Calculated properties

1. pristine TiN (100) facet, N atom (bonded to 2 C and Ta, and to Ti of the surface; one of 3 alike) of intact adsorbed Ta(NMe2)5, coverage 0.86 per nm²: r²SCAN ΔSCF on r²SCAN+rVV10 geometries (remark: its lab check passed, but had no case like this) Fermi-referenced N 1s XPS binding energy calibrated to a single measured peak 398.93 eV, N 1s binding energy shift relative to the substrate peak 1.71 eV, initial-state term of ΔE<sub>B</sub>(N 1s) relative to the substrate line 0.66 eV, final-state (screening) contribution to the N 1s binding energy shift from the substrate line 1.05 eV
2. Ir(111) slab with a p(2×2) array of O adatoms in threefold fcc positions (¼ monolayer), N atom (bonded to 3 Ir of the surface) of adsorbed atomic N, coverage 0.98 per nm²: PBEsol ΔSCF on r²SCAN+rVV10 geometries Fermi-referenced N 1s XPS binding energy calibrated to a single measured peak 397.44 eV
3. bare Si<sub>0.5</sub>Ge<sub>0.5</sub>(100) in the p(2×2) buckled-dimer reconstruction, N atom (in C2H6N; bonded to 2 C, and to Si of the surface) of reacted SiMe2(NMe2)2 (split into C4H12NSi (on Ge and Si) and C2H6N (on Si)), coverage 0.82 per nm²: HSE06 ΔSCF on r²SCAN+rVV10 geometries (remark: its lab check passed, but had no case like this; one random arrangement of the alloy; other products may be lower) E<sub>B</sub>(N 1s) (adsorbate-free surface E<sub>vac</sub> = 0, calibrated to one experimental line) 403.16 eV
4. Ru(0001) surface with a monolayer of hydrogen adsorbed at fcc hollow sites, N atom (in C6H19N2Si, which has no bond to the surface; bonded to H, 2 C and Si) of reacted SiMe2(NMe2)2 (turned into C6H19N2Si (with H from the slab, with no bond to the surface)), coverage 0.99 per nm²: r²SCAN ΔSCF on r²SCAN+rVV10 geometries (remark: its lab check passed, but had no case like this; other products may be lower; the hole is probably overscreened in this small cell; a charge-transfer final state, so the main line may lie higher) Fermi-referenced N 1s XPS binding energy calibrated to a single measured peak 401.86 eV
5. clean W(110), N atom (bonded to 2 H and N, and to W of the surface; one of 2 alike) of intact adsorbed N2H4, coverage 0.88 per nm²: PBEsol ΔSCF on r²SCAN+rVV10 geometries (remark: its lab check passed, but had no case like this) Fermi-referenced N 1s XPS binding energy calibrated to a single measured peak 401.23 eV
6. amorphous SiO<sub>2</sub> surface at a coverage of 4.1 OH per nm², N atom (in a molecule with no bond to the surface; bonded to 2 C; accepting an H bond from O) of intact adsorbed imidazole, coverage 0.69 per nm²: HSE06 ΔSCF on r²SCAN+rVV10 geometries (remark: its lab check passed, but had no case like this; one small patch, and a learned potential made the glass; the surface is metastable, as it has a lower form) E<sub>B</sub>(N 1s) (adsorbate-free surface E<sub>vac</sub> = 0, calibrated to one experimental line) 404.65 eV
7. AlN(0001), with NH2 on three in four of the top Al atoms and NH3 on the rest, surface N atom (bonded to 2 H and Al, and to Al of the adsorbate; accepting an H bond from N, donating 2 H bonds to N; 0.1 Å above the adsorbate-free surface's top heavy atom) beside intact adsorbed AlMe3, coverage 1.00 per nm²: PBEsol ΔSCF on r²SCAN+rVV10 geometries (remark: its lab check passed, but had no case like this; the slab has an unscreened polarization field; the slab's own field lowers the top's lines by roughly 0.55 eV against the substrate's) E<sub>B</sub>(N 1s) (adsorbate-free surface E<sub>vac</sub> = 0, calibrated to one experimental line) 401.95 eV, N 1s binding energy shift relative to the substrate peak 1.11 eV
8. gaseous nitrous oxide (N2O), N atom (bonded to N), isolated molecule: PBEsol ΔSCF on r²SCAN+rVV10 geometries N 1s core-electron binding energy (CEBE) relative to vacuum after calibration to a single measured line 408.47 eV, N 1s binding energy shift relative to N bonded to 3 H in gas-phase NH<sub>3</sub> 2.95 eV
9. SiO<sub>2</sub> on 4H-SiC(0001) and (000-1) (model 4), added N atom (bonded to 3 C at 1.56 to 1.57 Å; 0.9 Å into the 4H-SiC from the interface at the Si face (0001) of 4H-SiC) at a C dangling bond (backed by three C, a C on a Si site of the top layer) with N in place of the C (charge 0; 0.9 Å into the 4H-SiC from the interface at the Si face (0001) of 4H-SiC) in a stack: HSE06 ΔSCF (remark: atoms' shifts narrowly missed their lab check; one small model of the interface) N 1s binding energy relative to the 4H-SiC valence band maximum, calibrated to one measured line 397.62 eV
10. (111)-oriented CoSi<sub>2</sub> with a bare surface ending in the atomic planes Si, Co, Si, N atom (bonded to 2 C and Hf, and to Si of the surface; one of 3 alike) of intact adsorbed Hf(NMe2)4, coverage 0.91 per nm²: PBEsol ΔSCF on r²SCAN+rVV10 geometries (remark: its lab check passed, but had no case like this) Fermi-referenced N 1s XPS binding energy calibrated to a single measured peak 399.13 eV
11. hydroxylated monoclinic HfO<sub>2</sub>(-111) surface (2.3 terminal OH/nm², 2.3 bridging OH/nm²), N atom (in C6H17HfN2O; bonded to 2 C and Hf) of the adsorbed product of the step O-Hf(NEtMe)3* + H2O → O-Hf(NEtMe)2(OH)* + HNEtMe (earlier: Hf(NEtMe)4 binds at O-H and loses NEtMe as HNEtMe), coverage 0.76 per nm²: r²SCAN ΔSCF on r²SCAN+rVV10 geometries (remark: its lab check passed, but had no case like this; the product may have lower forms) E<sub>B</sub>(N 1s) (adsorbate-free surface E<sub>vac</sub> = 0, calibrated to one experimental line) 402.63 eV
12. bare Si(100) in the p(2×2) buckled-dimer reconstruction, N atom (in C2H6N; bonded to 2 C, and to Si of the surface) of the adsorbed product of the step SiMe3(NMe2) → SiMe3* + NMe2*, coverage 0.85 per nm²: PBEsol ΔSCF on r²SCAN+rVV10 geometries (remark: its lab check passed, but had no case like this; the product may have lower forms) E<sub>B</sub>(N 1s) (adsorbate-free surface E<sub>vac</sub> = 0, calibrated to one experimental line) 403.19 eV
13. (0001) face of beta-Si<sub>3</sub>N<sub>4</sub> bearing 6.0 NH<sub>2</sub> and 6.0 NH species per square nanometre, N atom (in C6H18HfN3; bonded to 2 H and Hf; accepting an H bond from N) of the adsorbed product of the step N-Hf(NEtMe)3* + NH3 → N-Hf(NH2)(NEtMe)2* + HNEtMe (earlier: Hf(NEtMe)4 binds at N-H and loses NEtMe as HNEtMe), coverage 0.67 per nm²: PBEsol ΔSCF on r²SCAN+rVV10 geometries (remark: its lab check passed, but had no case like this; the product may have lower forms) E<sub>B</sub>(N 1s) (adsorbate-free surface E<sub>vac</sub> = 0, calibrated to one experimental line) 401.30 eV, N 1s binding energy shift relative to the substrate peak 0.75 eV
14. amorphous InGaZnO<sub>4</sub> surface at a coverage of 6.9 OH per nm², N atom (in C6H18HfN3; bonded to 2 C and Hf, and to Ga of the surface) of the adsorbed product of the step O-H* + Hf(NMe2)4 → O-Hf(NMe2)3* + HNMe2, coverage 0.86 per nm²: r²SCAN ΔSCF on r²SCAN+rVV10 geometries (remark: its lab check passed, but had no case like this; one small patch, and a learned potential made the glass; the surface is metastable, as it has a lower form; the product may have lower forms) E<sub>B</sub>(N 1s) (adsorbate-free surface E<sub>vac</sub> = 0, calibrated to one experimental line) 403.38 eV
15. clean Mo(110), N atom (bonded to 2 C and Sn; one of 2 alike) of intact adsorbed Sn(NMe2)4, coverage 0.89 per nm²: r²SCAN ΔSCF on r²SCAN+rVV10 geometries (remark: its lab check passed, but had no case like this; at best metastable, as a reacted form is lower) Fermi-referenced N 1s XPS binding energy calibrated to a single measured peak 397.64 eV
16. TiN(001)/m-HfO<sub>2</sub>(010)/TiN(001) (+7.5 O/nm²), N atom (bonded to 5 Ti at 1.89 to 2.33 Å and 1 Al at 2.28 Å; bonded to the added Al; 0.3 Å into the electrode from the electrode's outer plane) at Al on N's site (in the electrode's outer plane) in a stack: LAK ΔSCF on r²SCAN geometries (remark: atoms' shifts narrowly missed their lab check; one small model of the interface; includes a wider rearrangement of the stack; atoms move off their sites) XPS binding energy of N 1s with respect to the Fermi level, calibrated to a single experimental line 397.06 eV, N 1s core-level shift (CLS) referenced to the mean binding energy within the electrode in the absence of the defect 0.06 eV
17. amorphous HfO<sub>2</sub> sandwiched between TaN(001) electrodes with 4.8 additional O atoms/nm², N atom (bonded to 5 Ta at 2.18 to 2.25 Å and 1 Hf at 2.49 Å; in the electrode's outer plane) in a stack: PBEsol ΔSCF on r²SCAN geometries (remark: atoms' shifts narrowly missed their lab check; one small model of the interface; the stack has a lower, rebuilt form) XPS binding energy of N 1s with respect to the Fermi level, calibrated to a single experimental line 397.94 eV, N 1s BE shift vs. the electrode-interior average -0.36 eV, N 1s XPS shift (initial-state part, referenced to the average peak position inside the electrode) -0.33 eV, final-state contribution to the N 1s core-level shift relative to the mean line inside the electrode -0.03 eV
18. bare (0001) surface of α-Al<sub>2</sub>O<sub>3</sub>, N atom (in C4H12NSi; bonded to 2 C and Si, and to Al of the surface) of reacted SiH3(NEt2) (split into C4H12NSi (on Al and O) and H (on Al)), coverage 0.73 per nm²: HSE06 ΔSCF on r²SCAN+rVV10 geometries (remark: its lab check passed, but had no case like this; other products may be lower) E<sub>B</sub>(N 1s) (adsorbate-free surface E<sub>vac</sub> = 0, calibrated to one experimental line) 404.54 eV
19. pristine RuAl (110) facet, N atom (bonded to 2 C and Ti; N-C 1.43 to 1.44 Å, N-Ti 1.95 Å) of intact adsorbed Ti(NMe2)4, coverage 1.00 per nm²: r²SCAN ΔSCF on r²SCAN+rVV10 geometries (remark: its lab check passed, but had no case like this) Fermi-referenced N 1s XPS binding energy calibrated to a single measured peak 398.12 eV
20. amorphous Si2N2O with 1.7 NH2, 3.4 OH and 3.4 NH per nm², surface N atom (bonded to H and 2 Si; 1.9 Å below the surface's top heavy atom; one of 3 alike): PBEsol ΔSCF on r²SCAN+rVV10 geometries (remark: its lab check passed, but had no case like this; one small patch, and a learned potential made the glass; the surface is metastable, as it has a lower form) N 1s core-electron binding energy (CEBE) relative to vacuum after calibration to a single measured line 402.59 eV, N 1s binding energy shift relative to the substrate peak 0.29 eV
21. bare MgO(100), N atom (bonded to 2 C and Ti, and to Mg of the surface; N-C 1.46 Å, N-Ti 2.05 Å, N-surface Mg 2.32 Å; one of 2 alike) of intact adsorbed Ti(NMe2)4, coverage 0.71 per nm²: r²SCAN ΔSCF on r²SCAN+rVV10 geometries (remark: its lab check passed, but had no case like this) E<sub>B</sub>(N 1s) (adsorbate-free surface E<sub>vac</sub> = 0, calibrated to one experimental line) 402.37 eV